DFT results

formula; space group; system; method; result; measured
hafnium digermanide; P6_222; -; r²SCAN; formation enthalpy -0.42 eV/atom; -
B2 AlSc; Pm-3m; -; r²SCAN+rVV10, from the optical spectrum; plasma frequency ω_p of the free electrons 3.67 eV; -
La2NiP2; P6_3/mmc; (11-28) surface, non-spin-polarized; GGA-PBEsol; work function φ 3.20 eV; -
BeCd4In2Te8; I-4m2; -; HSE; theoretical band gap 1.50 eV; -
BiCZr3; Cmcm; -; anisotropic Eliashberg theory in r²SCAN; r2SCAN superconducting critical temperature from the anisotropic Eliashberg equations 0.4 K; -
BaNiMn3O8; R-3m; temperature: 300; Boltzmann equation in PET-OMat, on a structure that the potential relaxed and DFT didn't; "average lattice thermal conductivity at 300 K from the Boltzmann transport equation with a machine-learned potential 11.22 W m-1 K-1; κ_L along the highest-κ_L direction (BTE, MLIP, 300 K) 14.20 W m-1 K-1; smallest eigenvalue of κ_lat (ML potential, phonon BTE, T = 300 K) 5.27 W m-1 K-1; lattice thermal conductivity anisotropy ratio κ_max/κ_min at 300 K (BTE, machine-learned potential) 2.69; isotopically pure mean κ_L at 300 K (MLIP, BTE) 11.37 W m-1 K-1; mode-averaged relative phonon linewidth ⟨Γ/ω⟩ (MLFF + BTE, 300 K) 0.91 %"; -
wurtzite magnesium selenide; -; -; r²SCAN, harmonic; "highest phonon frequency calculated with r²SCAN 343 cm-1; lowest cell-doubling phonon frequency (r2SCAN, negative if imaginary) 46 cm-1; ratio of the upper to the lower edge of the first phononic band gap (r2SCAN, 1 if gapless) 1.533"; -
La3O6Y; R-3; (21-31) surface; r²SCAN; γ_surf 1.04 J m-2; -
Ba3CrN3; P6_3/m; -; r²SCAN; "shear modulus μ 20.8 GPa; modulus of elasticity 52 GPa"; -
Ca2CuNi2; Immm; -; r²SCAN; formation enthalpy -0.10 eV/atom; -
ilmenite-type magnesium metastannate; R-3; -; HSE; theoretical band gap 4.56 eV; MgSnO3 (phase not stated): optical gap = 3.38 eV (film, direct allowed, spray-deposited from 1:1 Mg:Sn solution, annealed at 500 C, Tauc plot)
CrNa2O4Rb; P2_1/m; -; r²SCAN+U; "density ρ 3.27 g cm⁻³; formation energy ΔE_cp relative to the most competing phases 30 meV atom⁻¹"; -